Simulation summary

With r²SCAN, we obtain for neutral Ga(Al) (site 2 of 3) in Ga₃Al₃N₂P₄ in #6 (24 atoms per supercell) (remark: doubtful: the result may have an error that comes from the set-up or the analysis) an average outward breathing displacement of the defect's nearest neighbours of 0.070 Å.
With r²SCAN, we obtain for neutral Pt(Si) (5-fold site) in Sr₂Pt₄Si₃ in #5 (36 atoms per supercell) an average outward breathing displacement of the defect's nearest neighbours of 0.162 Å and a max. displacement of host atoms of 1.050 Å.
Calculations on neutral Y(Ir) in Y₂Ir₃Ga in #194 (36 atoms per supercell) with r²SCAN yield an average outward breathing displacement of the defect's nearest neighbours of 0.103 Å and a max. displacement of host atoms of 0.188 Å.
With r²SCAN, we obtain for a neutral Sc vacancy (site 2 of 2) in Sc3Pd12Sn in P4/mmm (32-atom cell) an average outward breathing displacement of the defect's nearest neighbours of -0.046 Å and a max. displacement of host atoms of 0.180 Å.
With r²SCAN, we obtain for neutral V(Nb) (site 3 of 5) in TaNb₇AsP₇ in #3 (32 atoms per supercell) an average outward breathing displacement of the defect's nearest neighbours of -0.008 Å and a max. displacement of host atoms of 0.132 Å.
Calculations on neutral V(Mg) in MgSc₂Sn₂ in #127 (30 atoms per supercell) with r²SCAN yield an average outward breathing displacement of the defect's nearest neighbours of -0.240 Å and a max. displacement of host atoms of 0.382 Å.
Calculations on a neutral Zn vacancy (site 1 of 2) in PdZn3 in I4/mmm (36-atom cell) with r²SCAN yield an average outward breathing displacement of the defect's nearest neighbours of -0.036 Å and a max. displacement of host atoms of 0.081 Å.
Calculations on a neutral Au vacancy in Mg4Sc5Au in P4/mmm (40-atom cell) with r²SCAN yield an average outward breathing displacement of the defect's nearest neighbours of -0.047 Å and a max. displacement of host atoms of 0.054 Å.
With r²SCAN, we obtain for neutral V(Al) (site 2 of 3) in InAl₃AsSb₃ in #1 (32 atoms per supercell) an average outward breathing displacement of the defect's nearest neighbours of -0.147 Å and a max. displacement of host atoms of 0.537 Å.
With r²SCAN, we obtain for neutral Ni(Sc) in Sc₂NiAl₈ in #123 (44 atoms per supercell) an average outward breathing displacement of the defect's nearest neighbours of -0.053 Å and a max. displacement of host atoms of 0.104 Å.
Calculations on neutral V(Zn) (site 8 of 8) in ordered ZnS₀.₆₂₅Se₀.₃₇₅ in #160 (48 atoms per supercell) with r²SCAN yield an average outward breathing displacement of the defect's nearest neighbours of -0.035 Å and a max. displacement of host atoms of 0.183 Å.
Calculations on neutral Ga(Mg) (site 2 of 7) in Mg₁₄GaSn in #38 (32 atoms per supercell) with r²SCAN yield an average outward breathing displacement of the defect's nearest neighbours of -0.044 Å and a max. displacement of host atoms of 0.080 Å.
With r²SCAN, we obtain for a neutral Ti vacancy (site 5 of 5) in WTi5C4Si2 in P3m1 (48-atom cell) an average outward breathing displacement of the defect's nearest neighbours of 0.050 Å and a max. displacement of host atoms of 0.111 Å.
Calculations on neutral V(Si) in Ni₃ZnSi₂ in #191 (36 atoms per supercell) with r²SCAN yield an average outward breathing displacement of the defect's nearest neighbours of -0.018 Å and a max. displacement of host atoms of 0.064 Å.
With HSE, we obtain for neutral V(O) (next to 4 Cr) in CaTi2O4-type MgCr₂O₄ (42 atoms per supercell) (remark: not the ground state) an average outward breathing displacement of the defect's nearest neighbours of -0.012 Å and a max. displacement of host atoms of 0.045 Å.
Calculations on a neutral N vacancy (next to 3 Al and 1 Ga) in Ga2AlN2P in P3m1 (24-atom cell) with r²SCAN yield an average outward breathing displacement of the defect's nearest neighbours of 0.004 Å and a max. displacement of host atoms of 0.286 Å.
Calculations on a neutral Pd-on-In antisite in Mg3Rh2PdIn3 in P-62m (27-atom cell) with r²SCAN yield an average outward breathing displacement of the defect's nearest neighbours of -0.050 Å and a max. displacement of host atoms of 0.200 Å.
With r²SCAN, we obtain for neutral Sb(Al) (site 2 of 3) in GaAl₅Sb₆ in #146 (48 atoms per supercell) an average outward breathing displacement of the defect's nearest neighbours of 0.269 Å and a max. displacement of host atoms of 0.282 Å.
Calculations on neutral Ge(Be) in BeHgGeSe₄ in #82 (35 atoms per supercell) with r²SCAN yield an average outward breathing displacement of the defect's nearest neighbours of 0.377 Å and a max. displacement of host atoms of 0.657 Å.
With r²SCAN, we obtain for neutral V(Sb) in Li₂Ba₂PSb in #187 (24 atoms per supercell) an average outward breathing displacement of the defect's nearest neighbours of -0.079 Å and a max. displacement of host atoms of 0.079 Å.
With r²SCAN, we obtain for neutral V(N) (4-fold site) in PdNi₃N in #8 (30 atoms per supercell) an average outward breathing displacement of the defect's nearest neighbours of -0.163 Å and a max. displacement of host atoms of 0.220 Å.
Calculations on a neutral Sn vacancy (next to 3 Si and 1 Sn) in Sn2Ge2Si3 in Cm (42-atom cell) with r²SCAN (remark: doubtful: a label or description may not fit the structure that was computed) yield an average outward breathing displacement of the defect's nearest neighbours of -0.773 Å.
With r²SCAN, we obtain for a neutral Pt vacancy in CoPtZn2 in P4/mmm (32-atom cell) an average outward breathing displacement of the defect's nearest neighbours of -0.034 Å and a max. displacement of host atoms of 0.057 Å.
Calculations on a neutral B vacancy in RaB2PbO6 in R-3 (30-atom cell) with r²SCAN yield an average outward breathing displacement of the defect's nearest neighbours of -0.164 Å and a max. displacement of host atoms of 0.403 Å.
Calculations on neutral V(As) in SrBiAsO₅ in #2 (32 atoms per supercell) with HSE yield an average outward breathing displacement of the defect's nearest neighbours of -0.388 Å and a max. displacement of host atoms of 1.669 Å.
With HSE, we obtain for a neutral As-on-P antisite (site 3 of 4) in InGa7P7As in Cm (32-atom cell) an average outward breathing displacement of the defect's nearest neighbours of 0.062 Å and a max. displacement of host atoms of 0.065 Å.
Calculations on neutral V(As) (site 3 of 8) in ordered In₀.₆₂₅Al₀.₃₇₅As in #8 (32 atoms per supercell) with r²SCAN yield an average outward breathing displacement of the defect's nearest neighbours of -0.268 Å and a max. displacement of host atoms of 0.542 Å.
Calculations on neutral Ag(Sc) (next to 6 Ag, 4 Mg and 4 Sc) in Mg₂Sc₃Ag₃ in #2 (32 atoms per supercell) with r²SCAN yield an average outward breathing displacement of the defect's nearest neighbours of -0.006 Å and a max. displacement of host atoms of 0.149 Å.
Calculations on a neutral Lu vacancy in LuVNO in P4/mmm (32-atom cell) with r²SCAN yield an average outward breathing displacement of the defect's nearest neighbours of 0.042 Å and a max. displacement of host atoms of 0.503 Å.
Calculations on neutral V(O) (4-fold site) in ScNiAlO₄ in #74 (28 atoms per supercell) with r²SCAN (remark: not the ground state; doubtful: the result may have an error that comes from the set-up or the analysis) yield an average outward breathing displacement of the defect's nearest neighbours of -0.063 Å.
Calculations on a neutral Cd vacancy (site 4 of 4) in Cd4ZnSe2Te3 in Imm2 (30-atom cell) with r²SCAN yield an average outward breathing displacement of the defect's nearest neighbours of -0.191 Å and a max. displacement of host atoms of 0.232 Å.
Calculations on neutral V(Ge) (site 1 of 2) in TiGe₃O₈ in #10 (48 atoms per supercell) with r²SCAN yield an average outward breathing displacement of the defect's nearest neighbours of 0.117 Å and a max. displacement of host atoms of 0.191 Å.